Calculated properties

WC gives the (110) surface of Ru2Co2NiSi10 (space group C2/m, no. 12) (9.1 Å slab) a theoretical electronic band gap of 0.00 eV.

AM05 predicts that BeZnCuGaSe4 (space group I-4, no. 82) (remark: doubtful: it includes the strain energy of another functional's geometry) has a Be2CuGaSe4–Zn2CuGaSe4 mixing energy (I-42m endmembers as reference) of -2.548 meV atom⁻¹.

DFT-r2SCAN predicts that the point defect S_N in pyrite-type PdN2 (space group Pa-3, no. 205) (1 out of 32) has a lattice parameter a of 5.055 Å, a mean nearest-neighbor distance d_NN of the dopant site of 1.589 Å and a ΔV_atom/V_atom of 2.309 %.

r2SCAN+SOC predicts that the (001) surface of weissbergite (TlSbS2) (space group P-1, no. 2) (11.2 Å slab) (remark: doubtful: it includes the strain energy of another functional's geometry) has a surface energy per unit area of 0.16 J/m².

optPBE-vdW gives Au4ZnGe (space group Fddd, no. 70) a density of states within about 0.4 eV of the Fermi energy of 0.366 states/eV per atom.

r2SCAN+D3(BJ) gives a sheet of VSn3S3Se5 (space group Pm) (1 layer) a density of states within about 0.2 eV of the Fermi energy of 0.195 states/eV per atom, a spin polarisation near the Fermi level of 82.42 % and a maximum local spin moment of 1.254 μB.

r2SCAN+D3(BJ) gives Sb substituting for Se (site 3 of 7) in InGa7TeSe7 (space group P3m1) (1 in 21) a lattice parameter a of 3.856 Å, a lattice constant c of 32.20 Å, a mean dopant–neighbour distance over the 3 closest atoms of 2.581 Å and a ΔV_atom/V_atom of 0.376 %.

DFT-r2SCAN gives the neutral point defect Ga_Sb in GaB4P4Sb (space group I-4, no. 82) (40 atoms per supercell, pure elements as reference) a defect formation enthalpy ΔH_f of 1.62 eV.

DFT-HSE06 gives the (11-20) surface of Sr3SSe2 (space group P-3m1, no. 164) (8.7 Å slab) an electron affinity χ of 1.90 eV.

DFT-r2SCAN gives Sc2Pt2Ga (space group Immm, no. 71) a lattice parameter a of 4.264 Å, a b-axis length of 5.491 Å, a lattice constant c of 7.749 Å, a theoretical density of 10.06 g cm⁻³, a nearest-neighbor distance averaged over all atoms of 2.643 Å and a smallest interatomic separation of 2.571 Å.

DFT-HSE06 gives the neutral point defect O_i in Cs2Li2HfSe4 (space group C222, no. 21) (supercell size: 36 atoms) a theoretical largest spacing between adjacent energy levels near the Fermi level of 3.440 eV and a theoretical HOMO-LUMO gap of 3.440 eV.

DFT-PBEsol gives the point defect Al_Si (next to 1 Ge, 4 Mo, 4 Si and 1 W) in W2MoGe3Si3 (space group Fmm2, no. 42) (1 out of 12) (remark: doubtful: it relaxed to a cell whose proportions differ from the given one's by over 8%) a density of states within about 0.4 eV of the Fermi energy of 0.224 states/eV per atom.

DFT-PBEsol predicts that Bi3SbTe6 (space group P21/m, no. 11) has an isotropic shear modulus μ (Hill approximation) of 8.81 GPa, a Young's modulus (Voigt–Reuss–Hill average) of 23.95 GPa, a polycrystalline Poisson's ratio ν (Hill average) of 0.359, an aggregate compressional wave velocity V_P of 2.332 km/s and a shear sound speed (polycrystalline) of 1.094 km/s.

HSE12 predicts that a (100) film of Co2PtNi3Al6 (about 12 Å thick ({102} on the underlying tetragonal axes), with Ir for the outermost Co) (remark: doubtful) has a vacuum work function of 4.95 eV.

HSE06+D3 predicts that a sheet of CdBr2 (space group P63mc) (1 layer) (remark: doubtful) has a hole conductivity effective mass (directional harmonic mean) of 0.980 mₑ.

DFT-HSE06 gives the (10-10) surface of CuAuO2 (space group P63/mmc) (7.7 Å film) a density of states within about 0.2 eV of the Fermi energy of 0.205 states/eV per atom, a spin polarisation near the Fermi level of 30.49 % and a maximum local spin moment of 0.492 μB.

DFT-r2SCAN gives the neutral point defect Va_Se in a sheet of VSe2H (supercell size: 48 atoms) an electron affinity χ of 4.84 eV.

DFT-PBEsol predicts that the (110) surface of RhPd4Ni4 (space group I4/mmm, no. 139) (16.8 Å slab) has a nearest-neighbor distance averaged over all atoms of 2.547 Å, a geometric slab thickness excluding atomic radii of 14.89 Å and a smallest interatomic separation of 2.455 Å.

DFT-PBEsol predicts that the neutral point defect Cd_Te (next to 4 Cd) in Mg3Cd3Se4Te2 (space group P3m1, no. 156) (48 atoms per supercell, pure elements as reference) has a defect formation enthalpy ΔH_f of 2.81 eV.

DFT-HSE06 gives the point defect W_Nb in Zr4NbC5 (space group I4/mmm, no. 139) (1 out of 5) a density of states within about 0.4 eV of the Fermi energy of 0.180 states/eV per atom.

N12 predicts that Rb2PdH2 (space group I4/mmm) has a theoretical electronic band gap of 1.09 eV.

DFT-PBEsol predicts that the point defect Pt_Rh (11-fold site) in SrRh6Sb3As (space group P-6m2, no. 187) (1 out of 18) has a density of states within about 0.4 eV of the Fermi energy of 0.469 states/eV per atom.

DFT-PBEsol gives Sc4RuInGa2 (space group R-3m) a density of states within about 0.4 eV of the Fermi energy of 0.454 states/eV per atom.

DFT-PBEsol gives Y8CoIr3Pd2 (space group Pm, no. 6) a density of states within about 0.4 eV of the Fermi energy of 0.552 states/eV per atom and an Y4Ir2Pd–Y4Co2Pd mixing energy (R-3m endmembers as reference) of 2.025 meV atom⁻¹.